Formula, Symmetry, Case, Theory, Remark, Result
dissociation of adsorbed Si2H6 into adsorbed SiH3SiH2 and H on the Si-terminated C54-TiSi2(111) surface precovered with 1.7 C6H6/nm², -, periodic surface cell of 1.82 square nanometres, harmonic transition-state theory on RPBE//rev-vdW-DF2, -, "log10 of the reverse rate constant in s⁻¹ at 300 °C, per site at unit coverages 11.5; log10 of the reactive sticking coefficient at 300 °C, neglecting site blocking by the layer -5.2"
m-HfO2(001) between two Ti3AlC(001) contacts, -, "added Al atom (bonded to 1 O at 1.82 Å, 1 C at 2.07 Å and 2 Al at 2.74 to 2.78 Å; in the electrode's outer plane) at Al on Ti's site (in the electrode's outer plane) in a stack", LAK ΔSCF on r2SCAN geometries, atoms' shifts narrowly missed their lab check; one small model of the interface; the stack's own moments are left out; the frozen core made Al's shifts 12% off in test molecules, shift in the aluminum 2p binding energy from its average in the interior of the electrode in the structure without the defect 1.24 eV
diamond-cubic germanium, Fd-3m, "substitutional palladium impurity, most favourable atomic arrangement for each defect charge", r2SCAN, the spin is unsure, "relaxation volume in charge state -1 with the Fermi level at the valence band maximum -0.1 Å³; relaxation volume in charge state -1 with the Fermi level at the conduction band minimum -7.6 Å³; minimum dE_f/dε over defect orientations for biaxial tensile strain in the (001) plane, q = -1, E_F at the VBM -100 meV/%; max. slope of formation energy vs. (001) biaxial tensile strain across orientational variants of the defect, q = -1, E_F = VBM 51 meV/%; minimum ∂E_form/∂ε over orientations, uniaxial tension along [110] with lateral relaxation, charge state -1, Fermi level at E_v -95 meV/%; upper limit over orientations of the formation energy vs. tensile strain slope, uniaxial stress along [110], charge -1, Fermi energy at the valence band edge 25 meV/%"
wurtzite AlN, P63mc, "Ca on Al's site, charge +1, spin 1, about Cs symmetry, nucleus: Al with 4 N at 1.87 to 1.90 Å, 4.54 Å from the atom with the most spin, mean of 2 alike", DD-PBE0 on HSE06 geometries, the isotropic part lacks core polarization, ²⁷Al isotropic hyperfine coupling constant 1.62 MHz; ²⁷Al anisotropic hyperfine constant b (A∥ = a + 2b) 0.81 MHz